appearance of O⁺ from gaseous NbOCl under electron impact (co-products: NbCl + 2 e⁻)
functional: CCSD(T)//ωB97X-D3(BJ)
remark: not checked against measurements; a large triples correction
thermodynamic threshold energy at 0 K: 21.17 eV

tetragonal HfO2:Ce (P42/nmc, Ce at 6.25% of cations), epitaxially strained to the (111) plane of the polar phase at -2% biaxial strain, in its own lowest-energy orientation, single Hf30Ce2O64 SQS
functional: PBEsol
remark: the same calculation in r2SCAN+rVV10 missed its lab check; the tetragonal cell is distorted, and is tetragonal only on average
total energy relative to the ferroelectric orthorhombic (Pca2_1) film: 16.6 meV per formula unit

amorphous InGaZnO4 (cooled at 270 K/ps), In atom (bonded to 6 O at 2.08 to 2.36 Å), defect-free, quenched sample 7
functional: r2SCAN with semicore states
remark: such values missed their lab check, which had only other elements; a learned potential made the glass; the sign means little, as η is near 1
quadrupole coupling constant C_Q of ¹¹⁵In: 206 MHz

acetylacetone (enol) adsorbed on fluorinated anatase TiO2(101), with 5.2 terminal F and 5.2 bridging F per nm², coverage 0.86 per nm², intact
functional: r2SCAN+rVV10
remark: a bond of the surface opens
E_def(surface): 2.03 eV
ΔE_def of the adsorbate: 0.92 eV
adsorbate-surface interaction energy relative to the deformed fragments: -3.73 eV
nonlocal correlation contribution to the adsorption energy (dispersion): -0.45 eV

antipolar orthorhombic (Pbca) ZrO2 with La on 12.5% of the cation sites and compensating vacancies on 3.12% of the O sites, with the dopants filling adjacent cation planes in turn, normal to the polar phase's b axis, variable-cell relaxation to zero stress, Zr28La4O62 supercell
functional: LDA
remark: not checked against measurements
total energy difference with respect to the polar Pca2_1 polymorph: -6.3 meV per formula unit

Co guest atoms at the symmetric (10-12)[1-210] tilt boundary of hcp Ru, substituted for Ru, areal solute concentration 5.84 atoms/nm²
functional: r2SCAN + Landauer transport
remark: this method missed its lab check on pure metals' clean boundaries; what a magnetic solute adds depends strongly on the functional; the functionals differ on the solute's moment; may not be converged
additional specific resistance due to the solute: -0.058 fΩ m²
Sharvin-corrected specific resistance: 0.486 fΩ m²
average electron reflection coefficient: 45.8 %
G/A (Landauer): 0.9437 ×10¹⁵ S/m²

the gas-phase reaction GeCl3(NHEt) → GeCl3 + NHEt
functional: r2SCAN-D4//PBE0-D3(BJ)
remark: not checked against measurements
bond dissociation enthalpy at 298 K: 295.7 kJ mol⁻¹

InP (indium phosphide), Pd atom occupying an In lattice site
functional: HSE06
highest stable defect charge state: 1 e

reaction NbH2Cp2* → NbH2(Cp)* + (Cp)* on Si-terminated NbSi2(10-12)
functional: harmonic transition-state theory on r2SCAN+rVV10//rev-vdW-DF2
remark: the same calculation in rev-vdW-DF2 missed its lab check on barriers; the surface itself rearranges; a much lower path may exist; the saddle is mainly another motion than the bond's breaking
log10 of the reverse rate coefficient in s⁻¹ per surface site at 300 °C, for unit coverages of the reacting species: -12.5

otherwise H-covered Si(001)-2×1, calculated in a cell of four dimers, reaction Cl* + H* → HCl(g) (recombinative desorption) at neighbouring atoms of two dimers in one row (Si-Cl and Si-H), 1.18 nm² surface cell
functional: transition-state theory on r2SCAN+rVV10
remark: this method missed its lab check on barriers; a lower path may exist; the saddle may be that of another motion
log10(k/s⁻¹) at 400 °C: -8.8
log10(k/s⁻¹) at 600 °C: -3.4
log10(k/s⁻¹) at 800 °C: 0.0
log10(k/s⁻¹) at 1000 °C: 2.3

cubic diamond (C), substitutional Sb, neutral charge state with 1 unpaired electron
functional: r²SCAN
remark: rough, as its electronic state depends on the k-points; the force constants are rough; sensitive to a small gap between the defect's levels
Sb self-force constant along the softest principal axis: 49.6 eV/Å²
intermediate principal on-site spring constant k_mid of antimony: 60.1 eV/Å²
Sb self-force constant along the stiffest principal axis: 60.1 eV/Å²

Li-for-Zn substitution at the (11-20) 180° domain wall of wurtzite-structure ZnO, armchair 180° wall, charge state -1, A = 116 Å² per defect, wall moved as a whole and held flat
functional: r2SCAN+rVV10
remark: not checked against measurements; uncorrected for its images' field, which can attract the wall
energy barrier for the domain wall to step through the defect in the easier direction: 0.945 eV
barrier to the wall stepping through the defect in the less favorable direction: 0.945 eV
highest overall energy barrier for domain-wall motion past the defect in the easier direction: 0.999 eV
overall DW propagation barrier across the defect site (harder direction): 0.999 eV

O vacancy near the interface of amorphous Al2O3 on cubic bixbyite In2O3(001), 2.5 Å into the bixbyite In2O3 from interface 2, total charge 0, reaction: the O vacancy + H2 → 2 H on its cations
functional: HISS
remark: one path at one site in one model; not checked against measurements
EIS relative to neutral site + H2(g): 1.11 eV
relative energy of the transition state (zero: separated neutral site and H2 gas molecule): 1.43 eV
FS energy referenced to the separated reactants, neutral site and gas-phase H2: -0.18 eV

reaction Al(Cp)* → Al* + (Cp)* on Al-terminated θ-CuAl2(001) precovered with 10.9 Al per nm², surface cell area 1.46 nm²
functional: harmonic transition-state theory on optB88-vdW//rev-vdW-DF2
remark: the same calculation in rev-vdW-DF2 missed its lab check on clean surfaces' barriers; an adsorbed state may be short-lived
log10 of the reverse rate coefficient in s⁻¹ per surface site at 300 °C, for unit coverages of the reacting species: 5.8

reaction MoH2Cp2* + H* → MoHCp2* + H2* on Mo(111)
functional: r2SCAN+rVV10//rev-vdW-DF2
remark: this method puts whole depositions too far uphill
reaction energy for separately adsorbed reactants and products: -0.57 eV

dissociation of Mo(NH)Cl2* into MoCl2* and NH* on Mo/N-terminated β-Mo2N(001)
functional: RPBE//rev-vdW-DF2
remark: this method puts whole depositions too far uphill
reaction energy for separately adsorbed reactants and products: -0.06 eV